Relaxed structures from a DFT study of interstitial S at the 90° Shockley partial in Si (Fd-3m)

They can include metastable forms and reference structures, such as a clean host or a free molecule. Learned potentials proposed many of the starting structures, and made any amorphous part.

The defect in the dipole's cell (SSi576, charge +2, net moment 0.9 μB), relaxed in r2SCAN:
577
Lattice="18.8433 -18.9121 -0.0004 21.0148 18.9121 -0.0003 0 0 15.3992" pbc="T T T"
Si 16.463 -12.976 0.029
Si 23.084 -12.986 0.046
Si 18.678 -12.194 0.032
Si 25.259 -12.15 0.045
Si 11.935 -9.834 0.017
Si 25.232 -9.813 0.004
Si 7.476 -6.649 0.04
Si 9.707 -5.785 0.039
Si 30.739 3.418 0.007
Si 30.732 5.827 0.008
Si 32.962 6.684 0.023
Si 28.494 9.866 0.018
Si 15.188 12.142 0.008
Si 21.758 12.216 0.026
Si 17.358 12.987 0.019
Si 23.972 13.005 0.037
Si 21.007 -16.147 0.086
Si 16.571 -15.336 0.06
Si 9.696 -3.37 0.064
Si 31.848 -2.946 0.062
Si 5.073 -2.746 0.096
Si 38.016 -0.387 0.11
Si 35.791 0.426 0.117
Si 35.375 2.774 0.057
Si 8.643 2.895 0.131
Si 4.343 3.571 0.096
Si 17.276 15.338 0.05
Si 23.875 15.364 0.074
Si 19.446 16.16 0.063
Si 31.786 -0.619 0.186
Si 4.74 -0.391 0.246
Si 2.485 0.407 0.166
Si 9.085 0.618 0.53
S 29.821 0.19 0.797
Si 11.353 0.625 1.428
Si 15.74 -0.398 1.7
Si 13.148 -3.474 1.826
Si 19.906 -3.539 1.848
Si 15.448 -2.743 1.829
Si 22.432 -0.385 1.79
Si 18.001 0.393 1.769
Si 24.709 0.411 1.766
Si 18.281 2.743 1.826
Si 24.967 2.759 1.842
Si 11.771 2.907 1.789
Si 27.261 3.487 1.83
Si 13.985 3.592 1.811
Si 20.515 3.552 1.84
Si 15.326 -12.199 1.949
Si 15.297 -9.829 1.92
Si 21.946 -9.842 1.927
Si 28.519 -9.797 1.884
Si 17.528 -9.05 1.917
Si 10.815 -9.021 1.944
Si 24.144 -9.037 1.926
Si 30.737 -6.773 1.891
Si 17.561 -6.687 1.882
Si 24.167 -6.692 1.9
Si 32.941 -6.028 1.938
Si 13.085 -5.854 1.877
Si 19.795 -5.899 1.882
Si 26.375 -5.924 1.893
Si 26.442 -3.582 1.901
Si 22.145 -2.734 1.852
Si 14.051 5.931 1.853
Si 20.629 5.912 1.873
Si 27.339 5.871 1.879
Si 29.597 6.638 1.928
Si 16.257 6.697 1.871
Si 22.86 6.706 1.882
Si 9.685 6.799 1.871
Si 16.284 9.041 1.906
Si 29.609 9.042 1.94
Si 22.899 9.07 1.914
Si 11.901 9.817 1.879
Si 18.48 9.849 1.913
Si 25.129 9.856 1.924
Si 18.449 12.204 1.947
Si 17.694 -16.139 1.997
Si 19.894 -15.347 2.004
Si 13.101 -13 1.953
Si 19.784 -12.99 1.964
Si 21.984 -12.198 1.965
Si 10.827 -6.618 1.952
Si 6.321 -5.883 1.971
Si 32.917 -3.71 1.98
Si 6.248 -3.511 2.009
Si 28.68 -2.975 1.998
Si 35.034 -2.786 1.983
Si 8.469 -2.648 2.024
Si 31.985 2.674 1.952
Si 5.437 2.768 2.032
Si 34.198 3.544 1.975
Si 7.567 3.66 2.043
Si 7.505 5.992 1.976
Si 25.109 12.226 1.957
Si 20.645 13.004 1.956
Si 20.543 15.361 1.992
Si 22.74 16.156 2.006
Si 1.416 -0.396 2.085
Si 34.805 -0.423 2.057
Si 32.601 0.351 2.131
Si 39.025 0.413 2.066
Si 5.806 0.422 2.197
Si 8.085 -0.313 2.389
Si 29.309 -0.825 2.654
Si 12.371 -0.307 3.421
Si 14.664 0.403 3.6
Si 12.025 -2.648 3.742
Si 19.076 -0.401 3.699
Si 21.329 0.41 3.712
Si 14.994 2.746 3.727
Si 10.771 3.756 3.739
Si 18.633 -9.843 3.848
Si 20.848 -9.053 3.847
Si 27.416 -9.067 3.816
Si 14.166 -9.049 3.841
Si 27.418 -6.75 3.818
Si 14.196 -6.668 3.806
Si 20.876 -6.694 3.815
Si 16.45 -5.904 3.801
Si 23.089 -5.895 3.817
Si 16.55 -3.54 3.76
Si 23.182 -3.539 3.793
Si 18.811 -2.753 3.766
Si 25.4 -2.754 3.806
Si 31.384 -0.709 3.849
Si 25.624 -0.404 3.752
Si 28.369 2.711 3.785
Si 21.6 2.761 3.763
Si 17.215 3.535 3.753
Si 23.857 3.555 3.769
Si 17.323 5.892 3.791
Si 23.968 5.918 3.802
Si 10.777 6.06 3.784
Si 12.996 6.737 3.78
Si 19.536 6.698 3.801
Si 26.221 6.685 3.808
Si 13.001 9.057 3.804
Si 19.573 9.057 3.835
Si 26.255 9.065 3.842
Si 15.202 9.822 3.837
Si 21.786 9.853 3.842
Si 21.004 -16.152 3.937
Si 16.552 -15.35 3.914
Si 16.45 -12.989 3.881
Si 23.078 -12.996 3.897
Si 18.667 -12.204 3.883
Si 25.252 -12.166 3.896
Si 11.927 -9.848 3.867
Si 25.219 -9.834 3.856
Si 7.477 -6.653 3.889
Si 29.653 -6.139 3.857
Si 9.707 -5.787 3.889
Si 29.692 -3.855 3.889
Si 9.698 -3.372 3.912
Si 31.834 -2.993 3.906
Si 5.073 -2.747 3.946
Si 27.831 0.407 3.859
Si 35.353 2.754 3.915
Si 30.723 3.377 3.857
Si 4.34 3.564 3.947
Si 30.713 5.798 3.855
Si 32.945 6.664 3.873
Si 28.495 9.861 3.867
Si 15.177 12.155 3.878
Si 21.758 12.214 3.876
Si 17.35 12.99 3.878
Si 23.972 13.003 3.885
Si 17.257 15.342 3.919
Si 23.875 15.363 3.925
Si 19.43 16.159 3.924
Si 37.957 -0.395 4
Si 2.483 0.403 4.02
Si 35.698 0.398 4.039
Si 8.645 2.894 3.981
Si 4.739 -0.393 4.097
Si 9.092 0.617 4.379
Si 11.36 0.625 5.277
Si 15.739 -0.398 5.55
Si 17.999 0.392 5.619
Si 11.774 2.907 5.638
Si 28.518 -9.811 5.737
Si 17.549 -6.698 5.733
Si 24.152 -6.703 5.747
Si 13.084 -5.855 5.726
Si 19.781 -5.908 5.734
Si 26.358 -5.941 5.736
Si 26.423 -3.603 5.725
Si 13.149 -3.475 5.675
Si 19.884 -3.548 5.702
Si 28.643 -2.911 5.745
Si 15.447 -2.744 5.678
Si 22.114 -2.74 5.71
Si 28.798 -0.577 5.714
Si 22.338 -0.384 5.666
Si 24.564 0.426 5.66
Si 18.28 2.741 5.676
Si 24.941 2.766 5.702
Si 27.238 3.523 5.707
Si 13.988 3.593 5.66
Si 20.513 3.55 5.69
Si 14.052 5.931 5.703
Si 20.629 5.91 5.722
Si 27.323 5.893 5.742
Si 16.259 6.695 5.72
Si 22.859 6.706 5.73
Si 9.683 6.788 5.723
Si 11.912 9.763 5.75
Si 17.69 -16.143 5.846
Si 13.07 -13.036 5.803
Si 19.78 -12.995 5.814
Si 15.301 -12.223 5.798
Si 21.979 -12.204 5.815
Si 15.283 -9.848 5.77
Si 21.939 -9.849 5.777
Si 17.516 -9.063 5.767
Si 10.813 -9.025 5.794
Si 24.136 -9.047 5.775
Si 30.754 -6.846 5.773
Si 10.827 -6.62 5.801
Si 32.918 -6.001 5.808
Si 6.322 -5.884 5.819
Si 34.991 -2.763 5.841
Si 31.899 2.636 5.806
Si 34.144 3.495 5.822
Si 7.503 5.985 5.827
Si 29.592 6.628 5.781
Si 16.284 9.038 5.757
Si 29.609 9.034 5.79
Si 22.899 9.069 5.763
Si 18.479 9.848 5.763
Si 25.129 9.855 5.77
Si 18.446 12.204 5.799
Si 25.11 12.225 5.803
Si 20.644 13.001 5.805
Si 20.541 15.358 5.843
Si 19.89 -15.351 5.853
Si 32.874 -3.668 5.866
Si 6.25 -3.513 5.857
Si 8.471 -2.649 5.873
Si 1.413 -0.399 5.936
Si 34.48 -0.436 5.898
Si 32.068 0.249 5.944
Si 39.019 0.41 5.918
Si 5.436 2.765 5.882
Si 7.566 3.655 5.894
Si 22.738 16.154 5.855
Si 5.811 0.42 6.044
Si 8.089 -0.314 6.237
Si 12.376 -0.307 7.273
Si 14.669 0.403 7.454
Si 16.543 -3.543 7.613
Si 23.178 -3.544 7.637
Si 18.801 -2.755 7.623
Si 25.394 -2.755 7.635
Si 12.028 -2.648 7.592
Si 19.048 -0.401 7.566
Si 25.587 -0.4 7.58
Si 21.285 0.416 7.592
Si 27.809 0.36 7.553
Si 14.993 2.748 7.58
Si 28.34 2.682 7.63
Si 21.589 2.765 7.62
Si 17.216 3.532 7.604
Si 23.846 3.566 7.628
Si 10.772 3.752 7.59
Si 17.324 5.889 7.641
Si 10.778 6.056 7.637
Si 13.001 6.72 7.641
Si 16.443 -12.995 7.727
Si 23.078 -12.996 7.746
Si 18.661 -12.209 7.73
Si 25.252 -12.166 7.745
Si 11.923 -9.853 7.716
Si 18.628 -9.847 7.697
Si 25.219 -9.833 7.704
Si 14.162 -9.053 7.69
Si 20.844 -9.057 7.696
Si 27.417 -9.064 7.664
Si 7.479 -6.652 7.737
Si 14.193 -6.671 7.656
Si 20.871 -6.698 7.664
Si 27.416 -6.747 7.66
Si 29.638 -6.086 7.665
Si 16.446 -5.907 7.652
Si 23.083 -5.899 7.666
Si 9.708 -5.786 7.738
Si 29.645 -3.787 7.664
Si 30.696 3.368 7.723
Si 30.704 5.79 7.717
Si 23.961 5.927 7.657
Si 19.537 6.696 7.651
Si 26.211 6.705 7.665
Si 32.937 6.657 7.724
Si 13.009 9.035 7.674
Si 19.573 9.055 7.683
Si 26.251 9.079 7.695
Si 15.202 9.822 7.686
Si 21.787 9.851 7.692
Si 28.495 9.862 7.715
Si 15.175 12.157 7.724
Si 21.759 12.212 7.724
Si 17.344 12.999 7.724
Si 23.973 13.004 7.731
Si 21.006 -16.153 7.784
Si 16.539 -15.356 7.757
Si 9.7 -3.371 7.762
Si 31.764 -2.894 7.786
Si 5.075 -2.748 7.793
Si 37.891 -0.399 7.808
Si 35.595 0.382 7.814
Si 35.335 2.749 7.752
Si 8.646 2.892 7.831
Si 4.341 3.565 7.795
Si 17.246 15.355 7.762
Si 23.877 15.362 7.77
Si 19.422 16.162 7.767
Si 4.747 -0.393 7.943
Si 2.494 0.404 7.86
Si 31.229 -0.62 8.059
Si 9.093 0.616 8.229
Si 11.36 0.625 9.128
Si 29.035 -0.628 9.202
Si 15.737 -0.398 9.411
Si 13.148 -3.474 9.528
Si 15.447 -2.744 9.533
Si 22.346 -0.384 9.521
Si 17.996 0.392 9.49
Si 24.574 0.426 9.509
Si 18.277 2.741 9.53
Si 11.773 2.906 9.491
Si 27.238 3.53 9.546
Si 13.988 3.589 9.516
Si 20.509 3.552 9.547
Si 15.313 -12.209 9.647
Si 15.29 -9.838 9.62
Si 21.941 -9.847 9.626
Si 28.519 -9.804 9.586
Si 17.521 -9.057 9.617
Si 10.813 -9.022 9.643
Si 24.138 -9.044 9.623
Si 30.739 -6.798 9.597
Si 17.553 -6.693 9.583
Si 24.157 -6.7 9.593
Si 32.918 -5.987 9.647
Si 13.084 -5.855 9.577
Si 19.785 -5.905 9.585
Si 26.363 -5.934 9.578
Si 26.422 -3.597 9.556
Si 19.889 -3.545 9.553
Si 28.635 -2.911 9.552
Si 22.12 -2.738 9.559
Si 24.943 2.768 9.55
Si 14.053 5.927 9.564
Si 20.626 5.911 9.576
Si 27.322 5.901 9.586
Si 29.589 6.639 9.633
Si 16.26 6.693 9.57
Si 22.856 6.709 9.586
Si 9.685 6.793 9.573
Si 16.287 9.036 9.604
Si 29.609 9.042 9.641
Si 22.898 9.072 9.615
Si 11.905 9.799 9.589
Si 18.481 9.849 9.611
Si 25.124 9.869 9.619
Si 18.448 12.205 9.641
Si 17.688 -16.142 9.685
Si 19.889 -15.351 9.698
Si 13.086 -13.015 9.652
Si 19.78 -12.994 9.66
Si 21.98 -12.202 9.663
Si 10.828 -6.618 9.651
Si 6.323 -5.882 9.667
Si 32.863 -3.653 9.692
Si 6.252 -3.511 9.706
Si 34.993 -2.762 9.693
Si 8.472 -2.648 9.722
Si 39.008 0.409 9.718
Si 31.946 2.667 9.667
Si 5.438 2.767 9.731
Si 34.173 3.525 9.67
Si 7.568 3.658 9.743
Si 7.505 5.989 9.677
Si 25.108 12.234 9.653
Si 20.645 13.003 9.651
Si 20.543 15.36 9.683
Si 22.74 16.154 9.698
Si 1.406 -0.399 9.759
Si 34.602 -0.416 9.801
Si 32.31 0.316 9.902
Si 5.814 0.422 9.892
Si 8.09 -0.313 10.087
Si 12.369 -0.307 11.125
Si 28.024 0.346 11.131
Si 25.743 -0.389 11.35
Si 14.66 0.401 11.308
Si 12.025 -2.648 11.443
Si 19.075 -0.4 11.43
Si 14.993 2.743 11.433
Si 28.387 2.69 11.436
Si 10.771 3.756 11.441
Si 18.638 -9.837 11.547
Si 27.422 -9.052 11.512
Si 14.169 -9.044 11.54
Si 20.853 -9.047 11.546
Si 14.198 -6.664 11.507
Si 20.884 -6.688 11.513
Si 27.426 -6.732 11.504
Si 29.644 -6.053 11.51
Si 16.452 -5.902 11.503
Si 23.099 -5.886 11.513
Si 29.655 -3.748 11.495
Si 16.552 -3.539 11.466
Si 23.201 -3.528 11.483
Si 18.814 -2.752 11.478
Si 25.421 -2.734 11.468
Si 21.327 0.411 11.462
Si 21.594 2.764 11.472
Si 17.214 3.534 11.456
Si 23.848 3.561 11.477
Si 17.324 5.889 11.492
Si 23.963 5.926 11.509
Si 10.777 6.061 11.488
Si 12.995 6.743 11.49
Si 19.536 6.698 11.503
Si 26.206 6.723 11.501
Si 12.998 9.066 11.52
Si 19.575 9.057 11.532
Si 26.247 9.092 11.54
Si 15.203 9.822 11.529
Si 21.787 9.855 11.542
Si 21.005 -16.15 11.63
Si 16.563 -15.34 11.606
Si 16.458 -12.98 11.576
Si 23.08 -12.991 11.594
Si 18.674 -12.198 11.58
Si 25.255 -12.159 11.594
Si 11.93 -9.841 11.566
Si 25.224 -9.825 11.553
Si 7.477 -6.647 11.588
Si 9.708 -5.784 11.588
Si 9.697 -3.37 11.613
Si 31.794 -2.899 11.632
Si 5.075 -2.746 11.641
Si 35.366 2.769 11.601
Si 30.726 3.402 11.562
Si 4.341 3.568 11.643
Si 30.718 5.815 11.564
Si 32.951 6.674 11.573
Si 28.494 9.869 11.565
Si 15.18 12.154 11.558
Si 21.76 12.215 11.572
Si 17.352 12.992 11.57
Si 23.974 13.005 11.584
Si 17.262 15.345 11.6
Si 23.878 15.364 11.619
Si 19.436 16.16 11.612
Si 37.985 -0.391 11.658
Si 2.485 0.405 11.695
Si 35.747 0.417 11.66
Si 8.644 2.896 11.682
Si 4.741 -0.392 11.785
Si 31.359 -0.607 11.92
Si 9.088 0.619 12.081
Si 29.113 -0.593 12.909
Si 11.354 0.625 12.979
Si 15.736 -0.399 13.259
Si 17.993 0.394 13.335
Si 24.752 0.409 13.341
Si 11.771 2.907 13.34
Si 27.238 3.567 13.333
Si 28.519 -9.793 13.437
Si 17.564 -6.684 13.433
Si 24.172 -6.685 13.441
Si 13.086 -5.852 13.427
Si 19.799 -5.896 13.435
Si 26.381 -5.914 13.424
Si 26.452 -3.573 13.393
Si 13.148 -3.473 13.377
Si 19.913 -3.536 13.405
Si 28.661 -2.851 13.39
Si 15.447 -2.743 13.382
Si 22.155 -2.731 13.411
Si 22.459 -0.383 13.367
Si 18.279 2.743 13.381
Si 24.968 2.768 13.39
Si 13.985 3.593 13.362
Si 20.512 3.554 13.397
Si 14.051 5.932 13.406
Si 20.627 5.913 13.426
Si 27.328 5.928 13.41
Si 16.258 6.694 13.418
Si 22.857 6.71 13.436
Si 9.685 6.802 13.423
Si 16.287 9.036 13.449
Si 11.898 9.829 13.445
Si 17.701 -16.134 13.538
Si 19.9 -15.343 13.549
Si 13.104 -12.992 13.501
Si 19.789 -12.986 13.511
Si 15.33 -12.194 13.497
Si 21.988 -12.194 13.513
Si 15.299 -9.826 13.469
Si 21.95 -9.838 13.476
Si 10.817 -9.016 13.493
Si 17.531 -9.047 13.467
Si 24.148 -9.031 13.473
Si 30.731 -6.759 13.457
Si 10.829 -6.614 13.501
Si 32.934 -6.01 13.489
Si 6.321 -5.881 13.519
Si 32.899 -3.686 13.52
Si 35.022 -2.774 13.532
Si 31.981 2.709 13.506
Si 34.205 3.553 13.521
Si 7.505 5.994 13.527
Si 29.598 6.653 13.479
Si 22.898 9.073 13.466
Si 29.611 9.052 13.49
Si 18.482 9.847 13.46
Si 25.127 9.861 13.476
Si 18.453 12.201 13.489
Si 25.108 12.23 13.507
Si 20.649 13.002 13.501
Si 20.551 15.359 13.532
Si 22.746 16.156 13.549
Si 6.248 -3.51 13.557
Si 8.469 -2.648 13.573
Si 1.436 -0.395 13.618
Si 34.753 -0.411 13.604
Si 32.53 0.387 13.635
Si 39.057 0.421 13.581
Si 5.435 2.769 13.58
Si 7.565 3.662 13.593
Si 5.801 0.421 13.742
Si 8.081 -0.313 13.936
Si 28.124 0.463 14.812
Si 12.367 -0.307 14.974
Si 14.658 0.403 15.154
Si 28.374 2.788 15.234
Si 16.554 -3.537 15.312
Si 23.23 -3.524 15.34
Si 18.816 -2.75 15.32
Si 25.473 -2.753 15.336
Si 12.024 -2.648 15.293
Si 19.088 -0.4 15.257
Si 25.866 -0.42 15.26
Si 21.348 0.41 15.273
Si 14.992 2.746 15.279
Si 21.606 2.763 15.316
Si 17.213 3.537 15.305
Si 23.865 3.556 15.32
Si 10.769 3.756 15.289
Si 17.322 5.894 15.342
Si 10.776 6.06 15.334
Si 12.995 6.738 15.333
Si 18.642 -9.833 15.397
Si 14.174 -9.04 15.39
Si 20.858 -9.043 15.396
Si 27.43 -9.03 15.364
Si 14.2 -6.661 15.356
Si 20.893 -6.683 15.364
Si 27.436 -6.702 15.36
Si 29.644 -5.97 15.374
Si 16.455 -5.899 15.351
Si 23.111 -5.882 15.365
Si 29.652 -3.633 15.377
Si 23.969 5.92 15.354
Si 19.535 6.7 15.352
Si 26.221 6.69 15.36
Si 13.001 9.059 15.358
Si 19.573 9.058 15.384
Si 26.254 9.07 15.396
Si 15.206 9.813 15.377
Si 21.786 9.855 15.394
